Simulation summary

CoTc8 (space group I4/mmm) by r2SCAN+DMFT at 600 K with a fixed double counting → relative change in resistivity for a tenfold reduction in the assumed scattering rate 82 %
Mn3Si2V3 (space group R32) by r2SCAN+DMFT at 600 K with a fixed double counting → relative change in resistivity for a tenfold reduction in the assumed scattering rate 86 %
Fe8Ga2Sn (space group C2/m) by r2SCAN+DMFT at 600 K with a fixed double counting → relative change in resistivity for a tenfold reduction in the assumed scattering rate 2 %, paramagnetic PF (DMFT, 600 K) 0.0 μW/(cm K²), paramagnetic-state electron thermal conductivity at 600 K from dynamical mean-field theory 9.5 W/m·K
Fe5B2 (space group C2/c), double counting: fixed, bands: r2scan, kelvin: 600 by r2SCAN+DMFT at 600 K with a fixed double counting → relative change in resistivity for a tenfold reduction in the assumed scattering rate 9 %, paramagnetic-state electron thermal conductivity at 600 K from dynamical mean-field theory 14.4 W/m·K
Al5FeTc4 (space group Pmmm) by r2SCAN+DMFT at 600 K with a fixed double counting → relative change in resistivity for a tenfold reduction in the assumed scattering rate 63 %
Ni5Sc6 (space group Immm) by r2SCAN+DMFT at 600 K with a fixed double counting → relative change in resistivity for a tenfold reduction in the assumed scattering rate 87 %
Fe2ScSi2 (space group Pbcm), j: 0.4, double counting: fixed, bands: r2scan, kelvin: 600 by r2SCAN+DMFT at 600 K with J = 0.4 eV and a fixed double counting → relative change in resistivity for a tenfold reduction in the assumed scattering rate 31 %, paramagnetic-state electron thermal conductivity at 600 K from dynamical mean-field theory 2.4 W/m·K
Hf2ZrCo9 (space group R-3m) by r2SCAN+DMFT at 600 K with a fixed double counting → relative change in resistivity for a tenfold reduction in the assumed scattering rate 64 %
Ga3Mn (space group P42/mnm) by r2SCAN+DMFT at 600 K with a fixed double counting → relative change in resistivity for a tenfold reduction in the assumed scattering rate 21 %, paramagnetic-state electron thermal conductivity at 600 K from dynamical mean-field theory 2.9 W/m·K
AlHoMn (space group Imma) by r2SCAN+DMFT at 600 K with a fixed double counting → relative change in resistivity for a tenfold reduction in the assumed scattering rate 9 %, paramagnetic PF (DMFT, 600 K) 0.0 μW/(cm K²), paramagnetic-state electron thermal conductivity at 600 K from dynamical mean-field theory 9.8 W/m·K
CFe3Zn (space group R-3m) by r2SCAN+DMFT at 600 K with a fixed double counting → relative change in resistivity for a tenfold reduction in the assumed scattering rate 20 %, paramagnetic PF (DMFT, 600 K) 0.0 μW/(cm K²), paramagnetic-state electron thermal conductivity at 600 K from dynamical mean-field theory 8.9 W/m·K
Heusler MnNi2Sb, j: 1.2, double counting: fixed, bands: r2scan, kelvin: 600 by r2SCAN+DMFT at 600 K with J = 1.2 eV and a fixed double counting → relative change in resistivity for a tenfold reduction in the assumed scattering rate 34 %, paramagnetic-state electron thermal conductivity at 600 K from dynamical mean-field theory 16.3 W/m·K
HfMn6Sn6 (space group P6/mmm) by r2SCAN+DMFT at 600 K with a fixed double counting → relative change in resistivity for a tenfold reduction in the assumed scattering rate 1 %, paramagnetic PF (DMFT, 600 K) 0.0 μW/(cm K²), paramagnetic-state electron thermal conductivity at 600 K from dynamical mean-field theory 7.0 W/m·K
Mn6CoOs (space group Cmmm) by r2SCAN+DMFT at 600 K with a fixed double counting → relative change in resistivity for a tenfold reduction in the assumed scattering rate 5 %, paramagnetic PF (DMFT, 600 K) 0.0 μW/(cm K²), paramagnetic-state electron thermal conductivity at 600 K from dynamical mean-field theory 14.3 W/m·K
Zr2Mn3Ni (space group R-3m) by r2SCAN+DMFT at 600 K with a fixed double counting → relative change in resistivity for a tenfold reduction in the assumed scattering rate 11 %, paramagnetic PF (DMFT, 600 K) 0.0 μW/(cm K²), paramagnetic-state electron thermal conductivity at 600 K from dynamical mean-field theory 12.7 W/m·K
cementite (iron carbide) by r2SCAN+DMFT at 600 K with a fixed double counting → relative change in resistivity for a tenfold reduction in the assumed scattering rate 10 %, paramagnetic-state electron thermal conductivity at 600 K from dynamical mean-field theory 16.2 W/m·K
τ-boride Al3B6Co20, double counting: fixed, bands: r2scan, kelvin: 1200 by r2SCAN+DMFT at 1200 K with a fixed double counting → relative change in resistivity for a tenfold reduction in the assumed scattering rate 26 %, paramagnetic-state electron thermal conductivity at 1200 K from dynamical mean-field theory 25.0 W/m·K
Fe6CoSi (space group P4/mmm) by r2SCAN+DMFT at 600 K with a fixed double counting → relative change in resistivity for a tenfold reduction in the assumed scattering rate 8 %, paramagnetic PF (DMFT, 600 K) 0.0 μW/(cm K²), paramagnetic-state electron thermal conductivity at 600 K from dynamical mean-field theory 13.7 W/m·K
Fe6LuSn6 (space group P6/mmm) by r2SCAN+DMFT at 600 K with a fixed double counting → relative change in resistivity for a tenfold reduction in the assumed scattering rate 7 %, paramagnetic-state electron thermal conductivity at 600 K from dynamical mean-field theory 7.7 W/m·K
TbHoFe4 (space group F-43m) by r2SCAN+DMFT at 600 K with a fixed double counting → relative change in resistivity for a tenfold reduction in the assumed scattering rate 12 %, paramagnetic-state electron thermal conductivity at 600 K from dynamical mean-field theory 12.4 W/m·K
Cu4InMn (space group P63mc) by r2SCAN+DMFT at 600 K with a fixed double counting → relative change in resistivity for a tenfold reduction in the assumed scattering rate 5 %, paramagnetic PF (DMFT, 600 K) 11.0 μW/(cm K²), paramagnetic-state electron thermal conductivity at 600 K from dynamical mean-field theory 13.7 W/m·K
Fe8Ga2Ge (space group C2/m) by r2SCAN+DMFT at 600 K with a fixed double counting → relative change in resistivity for a tenfold reduction in the assumed scattering rate 2 %, paramagnetic PF (DMFT, 600 K) 0.1 μW/(cm K²), paramagnetic-state electron thermal conductivity at 600 K from dynamical mean-field theory 9.9 W/m·K
CoGaMnV (space group P-43m) by r2SCAN+DMFT at 600 K with a fixed double counting → relative change in resistivity for a tenfold reduction in the assumed scattering rate 75 %
Fe7Nb6 μ phase by r2SCAN+DMFT at 600 K with a fixed double counting → relative change in resistivity for a tenfold reduction in the assumed scattering rate 32 %, paramagnetic-state electron thermal conductivity at 600 K from dynamical mean-field theory 18.7 W/m·K
As2O6Rh (space group P42/mnm) by r2SCAN+DMFT at 600 K → relative change in resistivity for a tenfold reduction in the assumed scattering rate 89 %
Co9Sc2Th (space group R-3m) by r2SCAN+DMFT at 600 K with a fixed double counting → relative change in resistivity for a tenfold reduction in the assumed scattering rate 53 %
FeIr8 (space group I4/mmm) by r2SCAN+DMFT at 600 K with a fixed double counting → relative change in resistivity for a tenfold reduction in the assumed scattering rate 76 %
CoRu (space group Pmma), double counting: fixed, bands: pbesol, kelvin: 600 by PBEsol+DMFT at 600 K with a fixed double counting → relative change in resistivity for a tenfold reduction in the assumed scattering rate 69 %
Fe6Sn6Tb (space group Cmcm) by r2SCAN+DMFT at 600 K with a fixed double counting → relative change in resistivity for a tenfold reduction in the assumed scattering rate 6 %, paramagnetic-state electron thermal conductivity at 600 K from dynamical mean-field theory 7.6 W/m·K
Co5Ga6Mn (space group Immm) by r2SCAN+DMFT at 600 K with a fixed double counting → relative change in resistivity for a tenfold reduction in the assumed scattering rate 30 %, paramagnetic-state electron thermal conductivity at 600 K from dynamical mean-field theory 12.6 W/m·K
NbSV2 (space group I-42m), double counting: fixed, bands: r2scan, kelvin: 600 by r2SCAN+DMFT at 600 K with a fixed double counting → relative change in resistivity for a tenfold reduction in the assumed scattering rate 80 %
Ho6Mn23 (space group Fm-3m) by r2SCAN+DMFT at 600 K with a fixed double counting → relative change in resistivity for a tenfold reduction in the assumed scattering rate 1 %, paramagnetic PF (DMFT, 600 K) 0.1 μW/(cm K²), paramagnetic-state electron thermal conductivity at 600 K from dynamical mean-field theory 9.0 W/m·K